Calculated properties

monoclinic hafnium dioxide (#14), nearest-neighbor S_O–N_i pair; DFT-r2SCAN (remark: S_O–N_i(-3) may not be converged; S_O–N_i can rearrange into a lower defect; N_i(-3) can rearrange into a lower defect; the host may rearrange around N_i(-3); N_i can rearrange into a lower defect; a level of S_O–N_i may be missing); pairing energy for S_O⁰ + N_i⁻³ → (S_O–N_i)⁻³ (energy cost of separating the pair) 0.42 eV